Simulation summary

| Crystal | Symmetry | System | Functional | Relative volume variation [%] |
|---|---|---|---|---|
| Sb2Se2Te | R-3m | 0.5 GPa | HSE06+D3 | -1.760 |
| Al3Ru2 | I4/mmm | 5 GPa | DFT (r2SCAN) | -2.396 |
| In2GeS4 | I-4m2 | 2 GPa | DFT (r2SCAN) | -3.003 |
| GaAlCu2Y | I4mm | 15 GPa | DFT-PBEsol | -10.97 |
| ZrSiS4 | I41/amd | at 4 GPa | hybrid DFT (HSE06) | -4.144 |
| Gd2MoO6 | I-42m | at 4 GPa | DFT-PBEsol | -2.921 |
| Co2Ru10Mo3Ta | I4/mmm | 5 GPa | DFT (r2SCAN) | -1.563 |
| Ir6WMoGe8 | R3 | 12 GPa | DFT (r2SCAN) | -7.296 |
| Ni3Pt3GeSi2 | I-4m2 | 8 GPa | DFT (r2SCAN) | -3.684 |
| Al4InAs4Sb | I-4m2 | 4 GPa | DFT (r2SCAN) | -5.140 |
| TiNi | P31m | 2 GPa | DFT-PBEsol | -1.168 |
| In2Sr3O4Te2 | R-3m | 3 GPa | rVV10 | -5.242 |